First-principles data

| crystal | space group | method | density of states N(E) averaged over approximately E_F ± 0.2 eV [states/eV per atom] |
|---|---|---|---|
| La2Pd2Bi | P4/mbm | rSCAN | 0.650 |